Calculated properties

aqueous cleavage of the Si-H bond of Si(AsH2)(SiH3)(OH)-H (a cluster model of silicon with arsenic) by water, 3 further explicit waters, in pure water, associative path / ωB97M-V/C-PCM//B3LYP-D4 (remark: this method missed its lab check; the change with temperature is unreliable) / log10 of the Eyring rate per bond in s⁻¹ (80 °C, in pure water) -4.4 / log10 of the Eyring rate per bond in s⁻¹ (160 °C, in pure water) -3.0
cleavage of the Si–O bond by H2SO4 in water for the Si(OH)2F-OSiH3 cluster model of SiO2, 3 further explicit waters, etchant at 1 mol/L, its parts already together, associative path / ωB97M-V/C-PCM//B3LYP-D4 (remark: this method missed its lab check; the change with temperature is unreliable) / log10 of the Eyring rate per bond in s⁻¹ (80 °C, 1 mol/L of preassociated etchant) -0.2 / log10 of the Eyring rate per bond in s⁻¹ (160 °C, 1 mol/L of preassociated etchant) 0.2
aqueous cleavage of the Si-C bond of SiF-CH2 at a corner of the cage Si4(CH2)6, whose other corners bear H (a cluster model of SiC) by OH⁻, 3 further explicit waters, etchant at 1 mol/L, associative path / r2SCAN-D4/SMD//B3LYP-D4 (remark: this method missed its lab check; the change with temperature is unreliable) / log10 of the Eyring rate per bond in s⁻¹ (80 °C, 1 mol/L of etchant) -5.8
aqueous cleavage of the Ge-S bond of Ge(OH)3-SGeH3 (a cluster model of sulfur-passivated germanium) by OH⁻, 3 further explicit waters, etchant at 1 mol/L, associative path / ωB97M-V/C-PCM//B3LYP-D4 (remark: this method missed its lab check; the change with temperature is unreliable) / log10 of the Eyring rate per bond in s⁻¹ (80 °C, 1 mol/L of etchant) 7.2
aqueous-phase rupture of the Si–O linkage in Si(OH)F2-OSiH3, a cluster mimicking SiO2, by a pair of HF molecules, 3 further explicit waters, etchant at 1 mol/L, its parts already together, associative path / LC-ωPBE-D3(BJ)/SMD//B3LYP-D4 (remark: this method missed its lab check; the change with temperature is unreliable) / log10 of the Eyring rate per bond in s⁻¹ (80 °C, 1 mol/L of preassociated etchant) 5.4
borosilicate glass B-O scission by NH2O⁻ (aqueous, cluster model B(OH)2-OSi(OH)3), 3 further explicit waters, etchant at 1 mol/L, associative path / PBE0-D3(BJ)/SMD//B3LYP-D4 (remark: this method missed its lab check; the change with temperature is unreliable) / log10 of the Eyring rate per bond in s⁻¹ (80 °C, 1 mol/L of etchant) 5.4
the aqueous cleavage of the Si-O bond of Si(OSiH3)2(CH3)-OSiH3 (a cluster model of a low-k organosilicate) by NH2OH (by its O), 3 further explicit waters, etchant at 1 mol/L, associative path / LC-ωPBE-D3(BJ)/SMD//B3LYP-D4 (remark: this method missed its lab check; the change with temperature is unreliable) / log10 of the Eyring rate per bond in s⁻¹ (80 °C, 1 mol/L of etchant) -3.2
H3PO4-promoted aqueous-phase hydrolysis of the Si-N linkage in the Si(OH)3-N(CH3)2 cluster representing SiCN, 3 further explicit waters, etchant at 1 mol/L, associative path / LC-ωPBE-D3(BJ)/SMD//B3LYP-D4 (remark: this method missed its lab check; the change with temperature is unreliable; ωB97M-V's Si-N barriers are far below those from measured etch rates) / log10 of the Eyring rate per bond in s⁻¹ (80 °C, 1 mol/L of etchant) 7.4 / log10 of the Eyring rate per bond in s⁻¹ (160 °C, 1 mol/L of etchant) 8.5
aqueous cleavage of the Si-H bond of Si-H at a corner of a ten-atom cage cut from silicon and capped with H, as on a (111) face (a cluster model of silicon) by OH⁻, 3 further explicit waters, etchant at 1 mol/L, associative path / r2SCAN-D4/SMD//B3LYP-D4 (remark: this method missed its lab check; the change with temperature is unreliable) / log10 of the Eyring rate per bond in s⁻¹ (80 °C, 1 mol/L of etchant) -0.7
reaction Si(OH)3-OTi(OH)3 + H3PO4 (aqueous Si–O cleavage, Ti silicate cluster model), 3 further explicit waters, etchant at 1 mol/L, associative path / ωB97M-V/C-PCM//B3LYP-D4 (remark: this method missed its lab check; the change with temperature is unreliable; a lower path may exist; the metal has fewer neighbors than in many solids, so may react far more easily than its film; the metal may hold too few waters; forms with a further bridge, which can be much lower, were left out) / log10 of the Eyring rate per bond in s⁻¹ (80 °C, 1 mol/L of etchant) -0.7 / log10 of the Eyring rate per bond in s⁻¹ (160 °C, 1 mol/L of etchant) -0.4
the aqueous oxidation of the Si-Si bond of SiH2(OH)-Si(SiH3)3 (a cluster model of silicon) by peracetic acid, 3 further explicit waters, etchant at 1 mol/L, multistep oxidation / PBE0-D3(BJ)/SMD//B3LYP-D4 (remark: this method missed its lab check; the change with temperature is unreliable) / log10 of the Eyring rate per bond in s⁻¹ (80 °C, 1 mol/L of etchant) 1.1
aqueous cleavage of the Si-O bond of Si(CH2SiH3)(OH)2-OSiH3 (a cluster model of a low-k film or a silane's monolayer) by HF2⁻, 3 further explicit waters, etchant at 1 mol/L, associative path / PBE0-D3(BJ)/SMD//B3LYP-D4 (remark: this method missed its lab check; the change with temperature is unreliable; a lower path may exist) / log10 of the Eyring rate per bond in s⁻¹ (80 °C, 1 mol/L of etchant) -0.4
the aqueous cleavage of the Ge-Si bond of GeH2(OH)-SiH3 (a cluster model of SiGe) by HF2⁻, 3 further explicit waters, etchant at 1 mol/L, direct path with no adduct / ωB97M-V/C-PCM//B3LYP-D4 (remark: this method missed its lab check; the change with temperature is unreliable; ωB97M-V's barriers for Ge and SiGe are far above those from measured etch rates) / log10 of the Eyring rate per bond in s⁻¹ (80 °C, 1 mol/L of etchant) -10.0
aqueous-phase silicon–oxygen bond cleavage by F⁻ in hydrogen silsesquioxane modeled as the SiH3–OSiH3 cluster, 3 further explicit waters, etchant at 1 mol/L, associative path / ωB97M-V/C-PCM//B3LYP-D4 (remark: this method missed its lab check; the change with temperature is unreliable; rough, as its top isn't a saddle) / log10 of the Eyring rate per bond in s⁻¹ (80 °C, 1 mol/L of etchant) 1.4
Si–N bond cleavage by aqueous HF2⁻ in the silicon nitride cluster model Si(NH2)2F-NHSiH3, 3 further explicit waters, etchant at 1 mol/L, associative path / LC-ωPBE-D3(BJ)/SMD//B3LYP-D4 (remark: this method missed its lab check; the change with temperature is unreliable; probably overstates the barrier, as another protonated group would leave first; another path, with a much lower barrier, may be taken instead; ωB97M-V's Si-N barriers are far below those from measured etch rates) / log10 of the Eyring rate per bond in s⁻¹ (80 °C, 1 mol/L of etchant) 3.4
reaction in which two HF molecules split the Si–C bond of Si(OH)3–CH3 (a cluster model of a low-dielectric-constant organosilicate) in water, 3 further explicit waters, etchant at 1 mol/L, its parts already together, associative path / PBE0-D3(BJ)/SMD//B3LYP-D4 (remark: this method missed its lab check; the change with temperature is unreliable) / log10 of the Eyring rate per bond in s⁻¹ (80 °C, 1 mol/L of preassociated etchant) -13.2
the aqueous cleavage of the Si-Cl bond of SiCl(OH)2-Cl by acid hydrolysis with H3O⁺, 3 further explicit waters, etchant at 1 mol/L, associative path / ωB97M-V/C-PCM//B3LYP-D4 (remark: this method missed its lab check; the change with temperature is unreliable; probably too high, as the hydronium must stay beside the bond) / log10 of the Eyring rate per bond in s⁻¹ (80 °C, 1 mol/L of etchant) 0.5 / log10 of the Eyring rate per bond in s⁻¹ (160 °C, 1 mol/L of etchant) 0.8
the aqueous cleavage of the B-N bond of B(OH)2-NHSiH3 (a cluster model of SiBN) by water (helped by H3PO4), 3 further explicit waters, etchant at 1 mol/L, associative path / ωB97M-V/C-PCM//B3LYP-D4 (remark: this method missed its lab check; the change with temperature is unreliable) / log10 of the Eyring rate per bond in s⁻¹ (80 °C, 1 mol/L of etchant) 0.6 / log10 of the Eyring rate per bond in s⁻¹ (160 °C, 1 mol/L of etchant) 1.1
aqueous cleavage of the Si-O bond of Si(SiH3)3-OH (a cluster model of silicon) by F⁻, 3 further explicit waters, etchant at 1 mol/L, associative path / PBE0-D3(BJ)/SMD//B3LYP-D4 (remark: this method missed its lab check; the change with temperature is unreliable) / log10 of the Eyring rate per bond in s⁻¹ (80 °C, 1 mol/L of etchant) -1.0
aqueous cleavage of the Ge-H bond of GeH(GeH3)2-H (a cluster model of germanium) by OH⁻ with N(CH3)4⁺, 3 further explicit waters, etchant at 1 mol/L, its parts already together, direct path with no adduct / ωB97M-V/C-PCM//B3LYP-D4 (remark: this method missed its lab check; the change with temperature is unreliable; rough, as its top isn't a saddle; ωB97M-V's barriers for Ge and SiGe are far above those from measured etch rates) / log10 of the Eyring rate per bond in s⁻¹ (80 °C, 1 mol/L of preassociated etchant) -6.9
Si-O acid hydrolysis in SiF3-OPO(OH)2 (cluster model of PSG, etchant: H3O⁺, solvent: water), 3 further explicit waters, etchant at 1 mol/L, associative path / LC-ωPBE-D3(BJ)/SMD//B3LYP-D4 (remark: this method missed its lab check; the change with temperature is unreliable; probably too high, as the hydronium must stay beside the bond) / log10 of the Eyring rate per bond in s⁻¹ (80 °C, 1 mol/L of etchant) 6.7 / log10 of the Eyring rate per bond in s⁻¹ (160 °C, 1 mol/L of etchant) 5.8
the aqueous cleavage of the Si-N bond of Si(OH)3-N(SiH3)2 (a cluster model of silicon nitride) by water, 3 further explicit waters, in pure water, associative path / DLPNO-CCSD(T)/CBS//B3LYP-D4 plus ωB97M-V/SMD solvation (remark: this method missed its lab check; the change with temperature is unreliable; ωB97M-V's Si-N barriers are far below those from measured etch rates) / log10 of the Eyring rate per bond in s⁻¹ (80 °C, in pure water) -5.8 / log10 of the Eyring rate per bond in s⁻¹ (160 °C, in pure water) -4.3
aqueous cleavage of the Si-H bond of Si(SiH3)(PH2)(OH)-H (a cluster model of silicon with phosphorus) by water, 3 further explicit waters, in pure water, associative path / LC-ωPBE-D3(BJ)/SMD//B3LYP-D4 (remark: this method missed its lab check; the change with temperature is unreliable) / log10 of the Eyring rate per bond in s⁻¹ (80 °C, in pure water) -3.2 / log10 of the Eyring rate per bond in s⁻¹ (160 °C, in pure water) -1.8
Ge–O scission by HF2⁻(aq) in the Ge(OH)3-OSi(OH)3 cluster representing the oxide of SiGe, 3 further explicit waters, etchant at 1 mol/L, associative path / r2SCAN-D4/SMD//B3LYP-D4 (remark: this method missed its lab check; the change with temperature is unreliable) / log10 of the Eyring rate per bond in s⁻¹ (80 °C, 1 mol/L of etchant) 8.6